Calculated properties

Crystal	Symmetry	Functional	Result
MgNb2N3	P-31m	DFT (r2SCAN)	theoretical density 6.71 g/cm^3; E_hull (compound itself excluded from the hull) 66 meV atom⁻¹; cohesive energy 6.14 eV per atom; DOS(EF) 0.17 per eV per atom
La3SbO3	Fmmm	DFT (r2SCAN)	theoretical density 5.72 g/cm^3; E_hull (compound itself excluded from the hull) -40 meV atom⁻¹; cohesive energy 6.38 eV per atom
CaTa3O6	Immm	DFT (r2SCAN)	theoretical density 9.37 g/cm^3; E_hull (compound itself excluded from the hull) 17 meV atom⁻¹; cohesive energy 7.24 eV per atom; DOS(EF) 0.26 per eV per atom
Fe4O5	Cmcm	r²SCAN+U	theoretical density 5.57 g/cm^3; E_hull (compound itself excluded from the hull) 68 meV atom⁻¹
nitrosonium hexafluorophosphate	P1	r²SCAN+rVV10	theoretical density 2.85 g/cm^3; cohesive energy 3.98 eV per atom
LiMgPdSi	F-43m	DFT (r2SCAN)	theoretical density 4.84 g/cm^3; cohesive energy 3.53 eV per atom; DOS(EF) 0.274 per eV per atom
ZnBe2Te3	I-4m2	DFT (r2SCAN)	theoretical density 5.26 g/cm^3; E_hull (compound itself excluded from the hull) 18 meV atom⁻¹; cohesive energy 3.13 eV per atom
NF3	P213	rev-vdW-DF2	theoretical density 1.91 g/cm^3; E_hull (compound itself excluded from the hull) -473 meV atom⁻¹
Zn2Si2AsP3	C2	DFT (r2SCAN)	theoretical density 3.78 g/cm^3; E_hull (compound itself excluded from the hull) 4 meV atom⁻¹; cohesive energy 3.53 eV per atom
HfZr	P-6m2	DFT (r2SCAN)	theoretical density 9.77 g/cm^3; E_hull (compound itself excluded from the hull) 31 meV atom⁻¹; cohesive energy 6.02 eV per atom; DOS(EF) 0.68 per eV per atom
Mg4CdS5	I-4m2	DFT (r2SCAN)	theoretical density 2.65 g/cm^3; E_hull (compound itself excluded from the hull) 27 meV atom⁻¹; cohesive energy 3.75 eV per atom
Li4Pd	I4/m	DFT (r2SCAN)	theoretical density 2.69 g/cm^3; E_hull (compound itself excluded from the hull) 20 meV atom⁻¹; cohesive energy 2.28 eV per atom; DOS(EF) 0.33 per eV per atom
La4O5Te	I-4m2	DFT (r2SCAN)	theoretical density 6.19 g/cm^3; E_hull (compound itself excluded from the hull) 67 meV atom⁻¹; cohesive energy 6.64 eV per atom
BaSm2PtO5	P4/mbm	DFT (r2SCAN)	theoretical density 8.96 g/cm^3; E_hull (compound itself excluded from the hull) -33 meV atom⁻¹
Fe2Al2SiB6	Cmmm	DFT (PBEsol)	theoretical density 4.67 g/cm^3; E_hull (compound itself excluded from the hull) 143 meV atom⁻¹; DOS(EF) 0.34 per eV per atom
Ta4CoGe	Cmme	DFT (r2SCAN)	theoretical density 14.71 g/cm^3; E_hull (compound itself excluded from the hull) 59 meV atom⁻¹; cohesive energy 7.02 eV per atom; DOS(EF) 0.65 per eV per atom